When HfO2 + 6.25 at.% Ce (cation basis), orthorhombic Pbca, antipolar (ε_xx = ε_yy = +2% referred to the polar phase's (001) plane, this phase's own lowest-energy orientation, one SQS realization, Hf30Ce2O64) is calculated with DFT-r2SCAN (remark: not checked against measurements), the energy relative to the polar orthorhombic Pca2_1 film is -13.9 meV per formula unit. When a C atom (in C2H5N; bonded to 3 H and N) of reacted Ta(NMe2)5 (split into C8H24N4Ta (on Al and Ru), C2H5N (on Al and Ru) and H (on Ru)) on bare (110) face of RuAl (adsorbed at a surface density of 1.00 × 10¹⁴ per cm²) is calculated with PBEsol ΔSCF on r2SCAN+rVV10 geometries (remark: its lab check passed, but had no case like this; other products may be lower), the C 1s binding energy (referenced to the Fermi level, calibrated to one measured line) is 285.71 eV. When Al on In's site in bixbyite In2O3 (Ia-3) (on the In site with 6 O neighbours at a mean 2.19 Å, net spin 1 μB at charge +1 and 0 μB at charge 0, in a metastable form at charge 0) is calculated with HISS (remark: such values missed their lab check), the E_em for electron capture at q = +1 (vertical, if radiative) is 0.91 eV. When C on Si's site in α-quartz SiO2 (P3221) (net spin 1 μB at charge +1 and 0 μB at charge 0) is calculated with DFT-HSE06 (remark: one vibration describes it poorly; from an extrapolated curve; such values missed their lab check), the S_HR in charge state +1, from the geometry of charge state 0 is 68. When substitutional Co–S vacancy complex, with Co at the Mo site, in freestanding monolayer 2H-MoS2 is calculated with DFT-HSE06 (remark: a hybrid suits the metal reservoir poorly; not checked against measurements), the formation energy when neutral (from hcp Co, bcc Mo and α-S) is 5.53 eV. We ran HSE06+rVV10 on r2SCAN+rVV10 geometries on a lone platinum (Pt) atom on free-standing pristine graphene, lattice stretched 2% in both in-plane directions (remark: not checked against measurements; assumes that the spin changes freely) and found that its energy barrier for passing through the monolayer from the landing site is 9.35 eV. When the gas-phase reaction Cu(hfac)(NH3) → Cu(hfac) + NH3 (hfac: hexafluoroacetylacetonato) is calculated with r2SCAN-D4//PBE0-D3(BJ) (remark: this method missed its lab check), the DH_298 (bond dissociation enthalpy) is 149.4 kJ/mol. We ran LC-ωPBE-D3(BJ)/SMD//B3LYP-D4 on Ge–Si bond oxidation in GeH2(SiH3)-SiH3 (SiGe cluster model) by aqueous H2SO5 (3 extra explicit H2O, preassociated etchant at 1 mol/L, concerted oxidation) (remark: this method missed its lab check; the change with temperature is unreliable; ωB97M-V's barriers for Ge and SiGe are far above those from measured etch rates) and found that its decadic logarithm of the Eyring–Polanyi rate per bond in s⁻¹ at 80 °C with the pre-formed etchant complex at 1 mol dm⁻³ is -10.3 and its decadic logarithm of the Eyring–Polanyi rate per bond in s⁻¹ at 130 °C with the pre-formed etchant complex at 1 mol dm⁻³ is -8.5. We ran HSE06 on r2SCAN+rVV10 geometries on the 180° domain boundary on (31-40) in wurtzite AlN (kinked IDB*, kink spacing 3½ cells, migrating by kink motion, -2% biaxial strain perpendicular to the polar axis) (remark: not checked against measurements) and found that its E_DW is 303.2 mJ/m² and its activation energy per unit area for moving the entire domain wall one step is 179.3 mJ/m². When the reaction PCl3 → PCl2* + Cl* on Si(100)-p(2×2) (bare surface, buckled dimers) (surface cell area 1.18 nm², p = 10 Pa) is calculated with transition-state theory on HSE06-D3(BJ)//r2SCAN+rVV10 (remark: r2SCAN+rVV10 missed its lab check on sticking probabilities; an upper limit; no saddle was found), the log10(net TOF / s⁻¹) at 150 °C, without competing reactions is 4.3, the log10(net TOF / s⁻¹) at 250 °C, without competing reactions is 4.3, the log10(net TOF / s⁻¹) at 350 °C, without competing reactions is 4.3 and the log10(net TOF / s⁻¹) at 450 °C, without competing reactions is 4.2. We ran r2SCAN+rVV10 on the etch reaction Co(s) + 2 HCl(g) + 2 CO(g) → CoCl2(CO)2(g) + H2(g) of bulk Co (P63/mmc) (remark: another spin state is close in energy) and found that its overall energy of reaction per atom etched is -1.05 eV. When the acid hydrolysis of the Si-O bond in the silicon oxynitride cluster model Si(OSiH3)2(NH2)-OSiH3 by aqueous H3O⁺ (associative attack at 1 molar etchant, with 3 more water molecules included explicitly) is calculated with ωB97M-V/SMD//B3LYP-D4 (remark: this method missed its lab check), the electronic energy of the reactant complex relative to the isolated reactants is -62.5 kJ/mol, the electronic energy ΔE of the first TS (formation of the silicon-oxygen bond) with the isolated reactants as zero is -61.5 kJ/mol, the electronic energy of INT1 (adduct) relative to the isolated reactants is -76.2 kJ/mol, the electronic energy of the second transition state (hydrogen transfer) with respect to the isolated reactants is -61.4 kJ/mol, the electronic energy of the adduct intermediate IM2 with respect to the separated reactants is -75.3 kJ/mol and the ΔE(TS3, H transfer) relative to isolated reactants is -58.9 kJ/mol. We ran transition-state theory on r2SCAN+rVV10 on the reaction O-H* + RuO4 → O* and (RuO4·H)* on amorphous MoO3 with 4.1 OH per nm² (a model of molybdenum's native oxide) (1.46 nm² cell, gas at 10 Pa) (remark: this method missed its lab check on sticking probabilities; a lower path may exist; one patch of a glass that a learned potential made; the product can fall back, so it assumes a further step that takes 1 s; with estimated vibrations) and found that its log10(net TOF / s⁻¹) at 150 °C, without competing reactions is -18.0, its log10(net TOF / s⁻¹) at 250 °C, without competing reactions is -16.8, its log10(net TOF / s⁻¹) at 350 °C, without competing reactions is -16.0 and its log10(net TOF / s⁻¹) at 450 °C, without competing reactions is -15.3. When the gas-phase dissociation AsH(SiH3)⁺ (rearranged) → AsH⁺ + SiH3 is calculated with ωB97M-V//ωB97X-D3(BJ) (remark: not checked against measurements), the fragmentation energy at 0 K is 4.02 eV. When the reaction MoH2Cp2(g) + 20/3 O3(g) → Mo(s) + 10 CO2(g) + 6 H2(g) is calculated with optB88-vdW//rev-vdW-DF2 (remark: this method missed its lab check, putting depositions too far uphill), the ΔE_el for the reaction is -49.85 eV, the thermodynamic driving force as ΔG of reaction at 200 °C, each gas at 1 bar is -55.45 eV, the thermodynamic driving force as ΔG of reaction at 300 °C, each gas at 1 bar is -56.49 eV and the thermodynamic driving force as ΔG of reaction at 400 °C, each gas at 1 bar is -57.55 eV. When the reaction O-H* + Mo(NMe2)4 → O-Mo(NMe2)3* + HNMe2 (Mo(NMe2)4 = tetrakis(dimethylamido)molybdenum) on β-Si3N4(0001) surface with OH and NH densities of 6.0 and 6.0 nm⁻², respectively (in-plane cell area 1.50 nm²) is calculated with rev-vdW-DF2//r2SCAN+rVV10 (remark: not checked against measurements; the slab has a lower form), the ΔE_rxn (separated reactants → separated products) is -0.85 eV. When bis(ethylcyclopentadienyl)ruthenium adsorbed on a full inhibitor layer of (dimethylamino)trimethylsilane (bound by SiMe3(NMe2) + H* → SiC3H9* + C2H7N; 3.9 per nm²) on amorphous Ta2O5 surface bearing 4.7 OH groups per nm² (surface cell area 1.27 nm², p = 10 Pa) is calculated with transition-state theory on optB88-vdW//r2SCAN+rVV10 (remark: not checked against measurements; crowded by its periodic images; one patch of a glass that a learned potential made; the slab has a lower form; with estimated vibrations), the log10 θ_eq of the intact molecule at 250 °C, neglecting reactions is -4.6. We ran rev-vdW-DF2 on substitutional Sn at the Co site 3.8 Å below the Co/Si-terminated CoSi2(110) surface (remark: this method missed its lab check on pure metals) and found that its substitution energy (Sn taken from solid α-Sn, Co returned to ferromagnetic solid Co) is 3.83 eV. When the reaction in water in which peracetic acid oxidizes the Si–Si bond of SiH(OH)2–SiH3 (a molecular model of silicon) (explicit solvation by 3 extra waters, 1 molar etchant, oxidation in more than one elementary step) is calculated with LC-ωPBE-D3(BJ)/SMD//B3LYP-D4 (remark: this method missed its lab check), the overall free-energy barrier ΔG‡ (25 °C, largest climb from the reactants or any earlier minimum) is 85.2 kJ/mol and the log10 of the per-bond transition state theory rate in s⁻¹ at 25 °C in 1 M etchant is -2.1. When LaTiGe3 (P63/mmc, no. 194) (r2SCAN-relaxed structure) is calculated with r2SCAN + Boltzmann transport with a constant relaxation time (remark: this method missed its lab check on Hall coefficients for a constant mean free path; a component's sign depends on the scattering that is assumed), the ordinary low-field Hall coefficient R_H for B ∥ a at 295 K (negative for electrons) is 0.513 ×10⁻¹⁰ m³/C, the normal Hall coefficient at 295 K in a weak magnetic field parallel to c (negative for n-type conduction) is -3.31 ×10⁻¹⁰ m³/C and the ordinary Hall coefficient R_0 in the weak-field limit at 295 K, averaged over directions (negative for electron-like carriers) is -0.761 ×10⁻¹⁰ m³/C. We ran r2SCAN+rVV10 on a freestanding GaN thin film with (10-10) orientation and 6 cation layers derived from the wurtzite structure (P63mc) (ε_∥ = +2% (biaxial), no surface passivation) (remark: this method missed its lab check) and found that its expansion (+) or contraction (−) of the 1–2 cation layer spacing relative to bulk (numbering starts at the outermost layer, both faces averaged) is -2.1 %, its expansion (+) or contraction (−) of the 2–3 cation layer spacing relative to bulk (numbering starts at the outermost layer, both faces averaged) is -1.3 % and its expansion (+) or contraction (−) of the 3–4 cation layer spacing relative to bulk (numbering starts at the outermost layer, both faces averaged) is -0.5 %. When an I atom (no bond to the surface; accepting 3 H bonds from O) of reacted SiI4 (split into I3Si (on O) and I (with no bond to the surface)) on amorphous Al2O3 bearing 7.2 OH groups per square nanometer (adsorbed at a surface density of 0.90 × 10¹⁴ per cm²) is calculated with r2SCAN ΔSCF on r2SCAN+rVV10 geometries (remark: not checked against measurements; one small patch, and a learned potential made the glass; the surface is metastable, as it has a lower form; other products may be lower), the I 3d5/2 XPS chemical shift referenced to the I atom bonded to Si in the free SiI4 molecule is -2.89 eV, the initial-state contribution to the I 3d5/2 core-level shift relative to I bonded to Si in gas-phase SiI4 is -2.21 eV and the final-state contribution to the I 3d5/2 core-level shift relative to I bonded to Si in gas-phase SiI4 is -0.68 eV. We ran r2SCAN+rVV10 on a surface O atom (bonded to 3 Ir, and to Al of the adsorbate; 0.1 Å above the adsorbate-free surface's top heavy atom) beside intact adsorbed AlCl3 on O-covered Ir(111) (0.25 ML, fcc sites, 2×2) (adsorbed at a surface density of 0.98 × 10¹⁴ per cm²) and found that its shortest O–Ir bond length is 2.12 Å, its max. O-Ir bond distance is 2.16 Å and its interatomic distance of the O-Al bond (substrate to adsorbate) is 1.80 Å. When Si on the In site in zinc blende InAs (F-43m, no. 216) (defect charge of +1) is calculated with DFT-r2SCAN, the off-center displacement of Si is 0.00 Å. We ran HSE06 on r2SCAN geometries on an O atom (bonded to 2 In and 2 Ga; 2.74 Å from the defect) at interstitial H (charge +1; as a hydroxyl; nearest metals Ga at 2.4 Å, In at 2.6 Å, In at 2.9 Å, Zn at 3.0 Å and Ga at 3.1 Å) in amorphous 2:3:1 indium-gallium-zinc oxide (remark: such values missed their lab check; a learned potential made the glass; includes a lasting rearrangement of the glass) and found that its NQCC C_Q for ¹⁷O is 2.55 MHz. When the gas-phase EI fragmentation BHBr2 + e⁻ → [BHBr]⁺ + Br + 2e⁻ is calculated with CCSD(T)//ωB97X-D3(BJ) (remark: not checked against measurements), the thermochemical onset at 0 K is 11.79 eV. We ran rev-vdW-DF2//r2SCAN+rVV10 on the reaction OH* + aniline → NHPh* + H2O on W native oxide, modeled as a-WO3 with 4.1 OH/nm² (in-plane cell area 1.46 nm²) (remark: r2SCAN+rVV10 missed its lab check on barriers; from a constrained structure, not a true saddle; one patch of a glass that a learned potential made) and found that its transition-state energy relative to the adsorbed state is 1.71 eV and its ΔE_TS (vs. separated reactants) is 0.73 eV. We ran PBEsol + dilute-defect thermodynamics on OsSi (Pm-3m, no. 221) (0.2 atomic percent excess osmium) (remark: the same calculation in r2SCAN missed its lab check on diffusion in compounds; a lower path may exist) and found that its effective activation energy for divacancy-mediated diffusion at 300 °C (formation + migration) is 5.04 eV and its E_a = E_f + E_m for diffusion by the Os interstitial mechanism at 300 °C, effective value is 8.13 eV. We ran DFT-r2SCAN on interstitial O at the coincidence interface of Si-terminated NiSi2(111) with Ti-terminated TiN(111) (solute coverage 1 atom per 0.88 nm², 7:12 coincidence cell, 10.9° rotation, TiN strained -2.8% and -2.8%) (remark: this method missed its lab check; an idealized interface, with no sites tried inside the TiN; the conductor would break within itself first) and found that its change in ideal work of separation per segregant atom, Rice-Wang thermodynamic model, segregant on the NiSi2 fracture surface (negative if embrittling) is 0.58 eV and its segregation-induced change in W_sep per unit area (solute staying on the NiSi2 fracture surface) is 0.11 J/m^2. When a substitutional F impurity in cubic diamond (C) (charge state q = 0, spin S = 1/2) is calculated with r2SCAN + T-matrix and Boltzmann transport (remark: this method missed its lab check; leaves out scattering by the defect's spin or reorientation), the defect concentration n_d that lowers κ_L by 10% at 300 K is 1.7e+18 cm⁻³ and the defect concentration n_d that lowers κ_L by 50% at 300 K is 2.4e+19 cm⁻³. When dichlorobis(cyclopentadienyl)hafnium adsorbed on a full inhibitor layer of (dimethylamino)trimethylsilane (bound by SiMe3(NMe2) + H* → SiC3H9* + C2H7N; 2.5 per nm²) on amorphous HfO2 surface bearing 6.7 OH groups per nm² (in-plane cell area 1.19 nm²) is calculated with r2SCAN+rVV10 (remark: one patch of a glass that a learned potential made), the min. d(H···H) between adsorbate and inhibitor is 2.11 Å, the height of the precursor's Hf relative to the undisturbed layer's topmost non-H atom is 0.4 Å and the net QTAIM (Bader) charge of the adsorbed species is 0.00 e. When the reaction [C6H6N]* + HfCl4 → Cl* + [C6H6N]HfCl3 at a full inhibitor layer of aniline (bound by aniline + OH* → C6H6N* + H2O; 4.2 per nm²) on Cu2O(100) with 5.6 bridging OH per nm² (a model of copper's native oxide) (1.43 nm² cell) is calculated with HSE06-D3(BJ)//r2SCAN+rVV10 (remark: not checked against measurements; in the adsorbed product the ligand only bridges to the surface), the reaction energy from the separated reactants to the adsorbed products is 0.46 eV.